First-principles data

| Formula | Case | Theory | Remark | Vertical emission energy if radiative (electron capture at charge 0) [eV] | Vertical photoionization energy (electron release from charge -1) [eV] | Vertical emission energy if radiative (hole capture at charge -1) [eV] | Vertical photoionization energy (hole release from charge 0) [eV] |
|---|---|---|---|---|---|---|---|
| periclase (magnesia) | rhodium atom occupying a magnesium lattice site, total spin moment of 1 μB in the 0 charge state and 2 μB in the -1 charge state | HISS | such values missed their lab check | 1.01 | 4.39 | 3.42 | 6.81 |